First-principles data

With r2SCAN meta-GGA, we obtain for Sn on Ni's site in NiSi in Pnma (remark: not checked against measurements) a formation energy relative to that of Sn's most stable site (extreme Ni-rich limit, where a native defect costs no energy) of 4.46 eV, a formation energy relative to that of Sn's most stable site (extreme Si-rich limit, where a native defect costs no energy) of 0.25 eV and a formation energy relative to that of Sn's most stable site (chemical potentials midway between their two extremes) of 2.35 eV.